First-principles data

[r²SCAN] In4NP3 [Pmm2]: lattice constant a = 4.008 Å, lattice constant b = 8.092 Å, lattice constant c = 5.629 Å
[GGA-PBEsol] MoPt2, (001)-cut slab, approximately 12 Å thick: lattice constant a = 2.746 Å, lattice constant b = 3.932 Å, mean distance to the nearest neighbour = 2.696 Å, height between the outermost atoms = 10.83 Å
[r²SCAN] Hf6VAs2 [P31m]: lattice constant a = 7.368 Å, lattice constant c = 3.677 Å
[r²SCAN] Ta6Mo6S11NSe12, nanosheet: lattice constant a = 11.52 Å, lattice constant b = 20.01 Å, height between the outermost atoms = 3.421 Å
[r²SCAN] La2YAlO6 [R-3], Lu incorporated on the Y sublattice, substitution level 1/4: lattice constant a = 5.740 Å, lattice constant c = 13.63 Å, mean distance from the doped site to its 6 nearest neighbours = 2.188 Å, change in volume per atom = -0.539 %
[r²SCAN] hexagonal-diamond Ge [P63/mmc], B substituting for Ge, 1 in 48: lattice constant a = 3.964 Å, lattice constant c = 6.556 Å, mean distance from the doped site to its 4 nearest neighbours = 2.142 Å, change in volume per atom = -2.091 %
[r²SCAN] Y3PtAl3Ge2 [P-62m]: lattice constant a = 6.971 Å, lattice constant c = 4.230 Å
[GGA-PBEsol] PuIr2Si2 [P4/nmm], Ga substituting for Si (4-fold site), 25% Ga (remark: not the ground state): lattice constant a = 4.077 Å, lattice constant c = 10.05 Å, mean distance from the doped site to its 4 nearest neighbours = 2.467 Å, change in volume per atom = 1.521 %
[r²SCAN] Hf5Zr2N2 [C2/m], B substituting for N, 1 in 8: lattice constant a = 10.27 Å, lattice constant b = 4.487 Å, lattice constant c = 7.252 Å, mean distance from the doped site to its 6 nearest neighbours = 2.323 Å, change in volume per atom = 1.111 %
[GGA-PBEsol] Ca2ScO3, (001) film, about 10 Å thick ({110} on the underlying cubic axes): lattice constant a = 3.249 Å, lattice constant b = 4.633 Å, mean distance to the nearest neighbour = 2.224 Å, height between the outermost atoms = 8.553 Å
[r²SCAN] Sr3Zn3Ga [P-1], Hg incorporated on the Zn sublattice (next to 2 Zn), substitution level 1/12: lattice constant a = 4.649 Å, lattice constant b = 6.106 Å, lattice constant c = 15.13 Å, mean distance from the doped site to its 2 nearest neighbours = 2.818 Å, change in volume per atom = 0.742 %
[r²SCAN] WMo2Cr [P4/mmm]: lattice constant a = 3.091 Å, lattice constant c = 6.169 Å
[r²SCAN] Ti8C5 [R-3m], Cl incorporated on the C sublattice (site 2 of 3), 5% Cl substitution: lattice constant a = 6.166 Å, lattice constant c = 14.93 Å, mean distance from the doped site to its 6 nearest neighbours = 2.329 Å, change in volume per atom = 2.002 %
[r²SCAN] KNaOsCl6 [P312], Pb incorporated on the Na sublattice, substitution level 1/6: lattice constant a = 6.803 Å, lattice constant c = 6.554 Å, mean distance from the doped site to its 6 nearest neighbours = 2.870 Å, change in volume per atom = 1.002 %
[r²SCAN] Y4AlS3 [Cmmm], Cd incorporated on the Al sublattice, substitution level 1/4: lattice constant a = 8.173 Å, lattice constant b = 11.40 Å, lattice constant c = 3.911 Å, mean distance from the doped site to its 6 nearest neighbours = 2.919 Å, change in volume per atom = 0.284 %
[r²SCAN] Mn3Si [Fm-3m], Rh substituting for Si, 6.25% Rh (remark: doubtful: the cells may be in different spin or electronic states, so their differences needn't come from the stated change): lattice constant a = 5.678 Å, mean distance from the doped site to its 8 nearest neighbours = 2.563 Å, change in volume per atom = 5.947 %